{"formula": "Zr₂S₂SeTe", "sg": "P3m1", "case": "+0.5% (0001) biaxial strain", "xc": "r2SCAN+D3(BJ)", "volume [Å³ per atom]": 25.5}
{"formula": "Pb₂ZnO₂Br₂", "sg": "C2/m", "case": "at the lattice parameters of Pb₂ZnO₂I₂", "xc": "rVV10", "remark": "without LO-TO splitting", "highest zone-center phonon [cm⁻¹]": 521}